Ag5SnSb [P4/mmm], on the lattice of Pt5SnSb / GGA-PBEsol / N(E) within ~0.2 eV of EF: 0.277 states/eV per atom
C2CuN2Se2 [C2/m], at 1 GPa / r²SCAN+D3(BJ) (remark: doubtful) / N(E) within ~0.2 eV of EF: 0.258 states/eV per atom / largest single-site spin moment (m_max): 0.196 μB
Ag4Pd2Ti [C2/m, #12] / WC / N(E) within ~0.2 eV of EF: 0.480 states/eV per atom
La2Ni3 [Cmce] / GGA-PBEsol / N(E) within ~0.2 eV of EF: 0.845 states/eV per atom
Zn5NiTi [P4/mmm, #123] / DFT-LDA / N(E) within ~0.2 eV of EF: 0.479 states/eV per atom
ordered MnAl0.5Ga0.5 [P4/mmm, #123], on the lattice of Mn2CuGa / DFT-LDA / N(E) within ~0.2 eV of EF: 0.676 states/eV per atom / mean Fermi velocity ⟨vF⟩: 3.541 10⁵ m/s / spin polarisation near the Fermi level: -0.33 % / largest single-site spin moment (m_max): 1.973 μB / E_MAE (easy axis > 0): 0.021 meV/atom / uniaxial magnetocrystalline anisotropy constant Ku (positive for easy axis): 0.293 MJ/m³
CrCo3S6 [R-3] / GGA-PBEsol / N(E) within ~0.2 eV of EF: 0.492 states/eV per atom / spin polarisation near the Fermi level: -24.04 % / largest single-site spin moment (m_max): 0.745 μB
TaTi4Ge5 [P4/mmm, #123] / MVS / N(E) within ~0.2 eV of EF: 0.604 states/eV per atom
Hf4Mo3 [R-3m], on the lattice of Nb4Mo3 / r²SCAN / N(E) within ~0.2 eV of EF: 1.163 states/eV per atom / G_VRH: 50.00 GPa / E_Hill: 139.4 GPa / elastic constant C11: 295.9 GPa / elastic constant C12: 202.1 GPa / elastic constant C13: 183.3 GPa
Ru3AlCo3 [R3m], -3.6% uniaxial strain along [0001] / BEEF-vdW (remark: not the ground state) / N(E) within ~0.2 eV of EF: 1.291 states/eV per atom / spin polarisation near the Fermi level: -19.15 % / largest single-site spin moment (m_max): 1.563 μB
BaCe4Y4 [I4/mmm] / DFT-LDA / N(E) within ~0.2 eV of EF: 2.622 states/eV per atom
Au3Y4Sb [I4/mmm, #139] / BEEF-vdW / N(E) within ~0.2 eV of EF: 0.934 states/eV per atom
Co2V [Immm, #71], on the lattice of VPt2 / WC (remark: doubtful) / N(E) within ~0.2 eV of EF: 1.689 states/eV per atom / mean Fermi velocity ⟨vF⟩: 2.105 10⁵ m/s / spin polarisation near the Fermi level: -42.07 % / largest single-site spin moment (m_max): 1.457 μB
PtFe3 [P2/m, #10] / HSE12s / N(E) within ~0.2 eV of EF: 0.269 states/eV per atom / spin polarisation near the Fermi level: -26.86 % / largest single-site spin moment (m_max): 3.277 μB [experimental value: PtFe3 (Cu3Au type, Pm-3m): ordered moment 2.7 μB (for Fe, 4.2 K, atomically ordered)]
Al3Pd2Y [P6/mmm, #191] / PBEsol+D3(BJ)-ATM / N(E) within ~0.2 eV of EF: 0.412 states/eV per atom / G_VRH: 76.84 GPa / E_Hill: 193.3 GPa / elastic constant C11: 219.2 GPa / elastic constant C12: 75.03 GPa / elastic constant C13: 85.08 GPa
Hf6CoSe2 [P-62m] / r²SCAN+rVV10 / N(E) within ~0.2 eV of EF: 0.479 states/eV per atom
HfTe [P63/mmc, #194] / r²SCAN / N(E) within ~0.2 eV of EF: 0.317 states/eV per atom
LaCoSb2 [P4/nmm] / mBEEF / N(E) within ~0.2 eV of EF: 0.511 states/eV per atom / spin polarisation near the Fermi level: -28.89 % / largest single-site spin moment (m_max): 1.333 μB
InHf2P [P63/mmc, #194], +1.5% biaxial strain in the (0001) plane / SCAN / N(E) within ~0.2 eV of EF: 0.301 states/eV per atom
La3In4Ge2 [C2/m] / HSE / N(E) within ~0.2 eV of EF: 0.302 states/eV per atom / G_VRH: 38.75 GPa / E_Hill: 94.90 GPa / νH: 0.225 / isotropic aggregate VP: 3.997 km/s / vt (polycrystal): 2.381 km/s
PtCoGeSi [Pmc21, #26], +3.6% shear strain between [001] and [100] / GGA-PBEsol / N(E) within ~0.2 eV of EF: 0.246 states/eV per atom / E_strained − E_unstrained: 6.294 meV/atom / tangential stress: 4.082 GPa
ordered Zr0.5Ti0.5SeS [P2/m, #10] / rev-vdW-DF2 / N(E) within ~0.2 eV of EF: 0.133 states/eV per atom
YCaB2S6 [R-3, #148] / GGA-PBEsol (remark: doubtful: the average over energy may be far from the value at the Fermi level itself, and can even change the other way) / N(E) within ~0.2 eV of EF: 0.685 states/eV per atom
Hf3S5Te [P3m1], +3.6% biaxial strain in the (0001) plane, other dimensions held / vdW-DF-cx / N(E) within ~0.2 eV of EF: 0.207 states/eV per atom
RhV [P4/mmm, #123], +1% uniaxial strain along [100] / GGA-PBEsol / N(E) within ~0.2 eV of EF: 1.091 states/eV per atom / mean Fermi velocity ⟨vF⟩: 4.349 10⁵ m/s / E_strained − E_unstrained: 1.260 meV/atom / uniaxial stress (+ tensile, − compressive): 3.237 GPa
Hf2In2C [R-3m], +1.5% biaxial strain in the (0001) plane / GGA-PBEsol / N(E) within ~0.2 eV of EF: 0.371 states/eV per atom / E_strained − E_unstrained: 6.618 meV/atom / average in-plane stress (tensile positive): 3.639 GPa
PtU [Cmcm, #63], +3.6% biaxial strain in the (001) plane, other dimensions held / WC / N(E) within ~0.2 eV of EF: 2.357 states/eV per atom / mean Fermi velocity ⟨vF⟩: 1.344 10⁵ m/s / spin polarisation near the Fermi level: 44.91 %
Pd5PtAs [P4/mmm, #123], +1.5% biaxial strain in the (001) plane, other dimensions held / r²SCAN / N(E) within ~0.2 eV of EF: 0.641 states/eV per atom / E_strained − E_unstrained: 8.255 meV/atom / average in-plane stress (tensile positive): 5.409 GPa
ordered Mg3In0.5Al0.5 [P4/mmm, #123] / DFT-LDA / N(E) within ~0.2 eV of EF: 0.393 states/eV per atom
TaAu2Pd [Pmmn] / WC / N(E) within ~0.2 eV of EF: 0.535 states/eV per atom
Ta3Ni [Cmmm], at 8 GPa / r²SCAN / N(E) within ~0.2 eV of EF: 0.923 states/eV per atom / mean Fermi velocity ⟨vF⟩: 3.949 10⁵ m/s
WPtSe2Te2, sheet / GGA-PBEsol / N(E) within ~0.2 eV of EF: 0.454 states/eV per atom